formula, space group, system, functional, remark, result
monoclinic Ni3Ru4Rh, "P2/m, no. 10", -, r2SCAN+rVV10, -, N(E) within ~0.2 eV of EF 1.259 states/eV per atom
RhCu7, P-6m2, at 7.5 GPa, LDA, -, N(E) within ~0.2 eV of EF 0.389 states/eV per atom
tetragonal In2Au2Sr, "P4/nmm, no. 129", -, PBEsol, -, N(E) within ~0.2 eV of EF 0.464 states/eV per atom
Cu6GaSb, Pmm2, at 5 GPa, r²SCAN, -, N(E) within ~0.2 eV of EF 0.252 states/eV per atom
FeCoNi2, Pmm2, +2.25% shear strain between [001] and [100], MS2, -, N(E) within ~0.2 eV of EF 0.406 states/eV per atom; DOS spin polarization near EF -26.65 %; largest atomic spin magnetic moment 2.934 μB
orthorhombic Ni2Co4WMo, "Cmmm, no. 65", biaxially strained by +2.4% in the (010) plane, v2-sregTM, -, N(E) within ~0.2 eV of EF 1.156 states/eV per atom
tetragonal Pt2MnHf, "P4/mmm, no. 123", -, SCAN+rVV10, -, N(E) within ~0.2 eV of EF 0.467 states/eV per atom; ⟨vF⟩ 4.273 10⁵ m/s; DOS spin polarization near EF -83.18 %; largest atomic spin magnetic moment 3.292 μB
γ-CuTi-type AgTi, -, -, HSE06, -, N(E) within ~0.2 eV of EF 0.243 states/eV per atom
tetragonal PtRh2Zr3, "P4/mmm, no. 123", -, PBEsol, doubtful, N(E) within ~0.2 eV of EF 1.046 states/eV per atom
tetragonal Ni3Pt4Ru, "I4/mmm, no. 139", -, PBEsol, -, N(E) within ~0.2 eV of EF 1.608 states/eV per atom; DOS spin polarization near EF -33.29 %; GH 114.6 GPa; VRH-averaged elastic modulus E 300.4 GPa; elastic modulus C11 379.5 GPa; elastic modulus C12 229.1 GPa
δ-Ni2Al3, -, applied [1-100]–[11-20] shear of +4.5%, r²SCAN, -, N(E) within ~0.2 eV of EF 0.241 states/eV per atom; energy difference ΔE with respect to the unstrained lattice 7.666 meV per atom; shear stress component 4.077 GPa
rhombohedral Hf5C3P2, "R-3m, no. 166", -, SOGGA, -, N(E) within ~0.2 eV of EF 0.329 states/eV per atom